Calculations on a vacant O site in alpha-quartz SiO₂ (charge +1, spin 1/2, about C1 symmetry, nucleus: O with 2 Si at 1.61 to 1.62 Å, 1.62 Å from the atom with the most spin, the 2nd highest in isotropic coupling's size of 3 such) with HSE06 (remark: this charge is never the stable one) yield a net p spin on the atom (in its PAW sphere) of 0.031 electrons.

With HSE06, we obtain for Sb on N's site in beta-Si3N4 (P63/m) (charge -3, spin 1/2, on the N site with 3 Si at a mean 1.74 Å, about C1 symmetry, nucleus: N with 3 Si at 1.75 to 1.82 Å, 2.75 Å from the atom with the most spin) (remark: this charge is never the stable one) a net p spin on the atom (in its PAW sphere) of 0.052 electrons.

With HSE06, we obtain for N on O's site in beta-Ga2O3 (C2/m) (charge 0, spin 1/2, on the O site with 3 Ga at a mean 1.87 Å, about Cs symmetry, nucleus: O with 3 Ga at 1.84 to 1.95 Å, 2.95 Å from the atom with the most spin) a net p spin on the atom (in its PAW sphere) of 0.019 electrons.

With HSE06, we obtain for N incorporated on the O sublattice complexed with a vacant O site in α-Al₂O₃ (charge +2, spin 1/2, about C1 symmetry, nucleus: O with 4 Al at 1.83 to 2.02 Å, 2.6 Å from the atom with the most spin) a net p spin on the atom (in its PAW sphere) of 0.027 electrons.

Calculations on a N interstitial defect complexed with a N interstitial defect in 4H-SiC (4H polytype, charge -1, spin 1/2, about C1 symmetry, nucleus: N with 1 C at 1.38 Å and 3 Si at 1.80 to 2.01 Å, part of the defect and with the most spin) with HSE06 (remark: this charge is never the stable one) yield a net p spin on the atom (in its PAW sphere) of 0.287 electrons.

Calculations on a vacancy of Ga next to a vacancy of N in wurtzite GaN (P63mc) (charge -1, spin 1/2, about C1 symmetry, nucleus: N with 3 Ga at 1.92 to 1.93 Å, with the most spin) with HSE06 yield a net p spin on the atom (in its PAW sphere) of 0.539 electrons.

Calculations on C incorporated on the La sublattice in hexagonal La₂O₃ (charge +3, spin 1, about C1 symmetry, nucleus: O with 5 La at 2.58 to 2.81 Å and 3 O at 2.73 to 2.92 Å, 4.26 Å from the atom with the most spin) with HSE06 (remark: a lower, rearranged state exists; not fully relaxed) yield a net p spin on the atom (in its PAW sphere) of 0.702 electrons.

Calculations on the N self-interstitial in AlN (charge 0, spin 1/2, about Cs symmetry, nucleus: N with 1 N at 1.36 Å and 3 Al at 1.84 to 2.23 Å, part of the defect, 1.36 Å from the atom with the most spin) with HSE06 yield a net p spin on the atom (in its PAW sphere) of 0.157 electrons.

Calculations on N on O's site next to Si on In's site in bixbyite In2O3 (Ia-3) (charge +1, spin 1/2, on the In site with 6 O at a mean 2.19 Å, about C1 symmetry, nucleus: O with 1 Si at 1.68 Å and 2 In at 2.47 to 2.48 Å, 2.74 Å from the atom with the most spin) with HSE06 (remark: this charge is never the stable one) yield a net p spin on the atom (in its PAW sphere) of 0.031 electrons.

Calculations on a vacant B site complexed with a H interstitial defect in h-BN (at the measured lattice, charge -1, spin 1/2, about C2v symmetry, nucleus: N with 1 H at 1.02 Å and 2 B at 1.40 Å, 2.7 Å from the atom with the most spin) with HSE06 yield a net p spin on the atom (in its PAW sphere) of -0.004 electrons.

With HSE06, we obtain for Cu incorporated on the Si sublattice in sinoite (Si₂N₂O) (charge +1, spin 2, about C1 symmetry, nucleus: N with 2 Si at 1.74 to 1.75 Å and 1 Cu at 1.88 Å, 1.88 Å from the atom with the most spin) a net p spin on the atom (in its PAW sphere) of 0.502 electrons.

Calculations on Sn on Hf's site next to a vacancy of O in monoclinic HfO2 (P21/c) (charge -1, spin 1/2, on the O site with 3 Hf at a mean 2.08 Å, about C1 symmetry, nucleus: O with 3 Hf at 2.08 to 2.14 Å, 2.89 Å from the atom with the most spin) with HSE06 yield a net p spin on the atom (in its PAW sphere) of 0.010 electrons.

Calculations on a vacant Zr site in ordered Hf₀.₅Zr₀.₅O₂ (Pc) (polar orthorhombic phase, Hf and Zr in alternate (001) planes, charge -3, spin 1/2, about C1 symmetry, nucleus: O with 2 Hf at 2.16 to 2.28 Å, 2 Zr at 2.17 to 2.28 Å and 1 O at 2.20 Å, 2.2 Å from the atom with the most spin) with HSE06 (remark: this charge is never the stable one) yield a net p spin on the atom (in its PAW sphere) of 0.148 electrons.

With HSE06, we obtain for Cu incorporated on the Zr sublattice in monoclinic ZrO₂ (charge +1, spin 1, about C1 symmetry, nucleus: O with 1 Cu at 1.80 Å and 2 Zr at 2.10 to 2.23 Å, 2.6 Å from the atom with the most spin) (remark: a lower, rearranged state exists) a net p spin on the atom (in its PAW sphere) of 0.035 electrons.

Calculations on Cu incorporated on the Ti sublattice in anatase TiO₂ (charge +2, spin 5/2, about Cs symmetry, nucleus: O with 1 Cu at 1.96 Å and 2 Ti at 2.10 to 2.32 Å, 1.96 Å from the atom with the most spin) with HSE06 (remark: a lower, rearranged state exists) yield a net p spin on the atom (in its PAW sphere) of 0.826 electrons.

With HSE06, we obtain for the O self-interstitial in cubic Y₂O₃ (Ia3̄) (charge +1, spin 1/2, about C1 symmetry, nucleus: O with 4 Y at 2.22 to 2.33 Å, 2.94 Å from the atom with the most spin) a net p spin on the atom (in its PAW sphere) of 0.017 electrons.

Calculations on Al incorporated on the Zn sublattice complexed with N incorporated on the O sublattice in InGaZnO₄ (P2/m) (Ga and Zn ordered in rows, charge +1, spin 1/2, on the O site with 2 Ga and 2 Zn at a mean 2.03 Å, about Cs symmetry, nucleus: O with 2 Ga at 1.92 Å, 1 Zn at 2.03 Å and 1 Al at 2.22 Å, 2.79 Å from the atom with the most spin) with HSE06 yield a net p spin on the atom (in its PAW sphere) of 0.021 electrons.

With HSE06, we obtain for a vacant Zn site complexed with a H interstitial defect in ZnO (charge +1, spin 1, about Cs symmetry, nucleus: O with 4 Zn at 1.95 to 1.98 Å, 3.04 Å from the atom with the most spin, mean of 2 alike) a net p spin on the atom (in its PAW sphere) of 0.030 electrons.

With HSE06, we obtain for interstitial H next to interstitial H in MgO (Fm-3m) (charge +1, spin 1/2, about D2h symmetry, nucleus: O with 1 H at 1.11 Å and 4 Mg at 2.02 to 2.14 Å, with the most spin, mean of 2 alike) (remark: this charge is never the stable one) a net p spin on the atom (in its PAW sphere) of 0.187 electrons.

Calculations on a vacant Si site in HfSiO₄ (I4₁/amd) (charge 0, spin 1, about C1 symmetry, nucleus: O with 1 O at 1.21 Å and 2 Hf at 2.39 to 2.64 Å, 1.21 Å from the atom with the most spin) with HSE06 (remark: a lower, rearranged state exists; the state is in doubt) yield a net p spin on the atom (in its PAW sphere) of 0.613 electrons.